Calculated properties

At the GGA-PBEsol level, Ba4InGa3Bi4 (P3m1) shows a BaGaBi–BaInBi mixing energy (P3m1 endmembers as reference) of 3.633 meV per atom.